DFT results

Crystal; Case; Functional; Remark; Vibrational frequency of B in the fixed host (lowest of three modes) [cm⁻¹]; Vibrational frequency of B in the fixed host (middle of three modes) [cm⁻¹]; Vibrational frequency of B in the fixed host (highest of three modes) [cm⁻¹]
B at a subsurface interstitial site of W(100); 1.2 × 10¹⁴ B atoms/cm², most stable position in the 2.15–4.3 Å depth range; rev-vdW-DF2; -; 614; 618; 1007
B absorbed interstitially just under the Al-terminated NiAl(100) surface; B areal density 1.5 nm⁻², energetically preferred site in the top 2.15 Å of the solid; rev-vdW-DF2; "a host atom moved far off its site; metastable, as a structure with a displaced host atom lies lower"; 358; 466; 584
B absorbed interstitially just under the Sc-terminated ScSi(010) surface; axis convention c < a < b, Γ_B = 1.7 nm⁻², preferred site between 2.15 and 4.3 Å deep; rev-vdW-DF2; -; 434; 546; 553
an extra B atom in amorphous TaN; in one cell, at the highest saddle of the easiest endless path, with nearby atoms N 1.39, Ta 2.13, Ta 2.33, Ta 2.36 Å away; r²SCAN; "a learned potential made the glass; no mode is imaginary here, as the unstable one also moves the host"; 212; 558; 1093